Task: estimate the PBEsol result for Hf3GeO8 (P-4m2).
Answer: formation energy -2.9 eV/atom

Q: What does PBE give for KGe$_2$Br$_5$ (I4/mcm, no. 140)?
A: The formation energy is -1.0 eV/atom.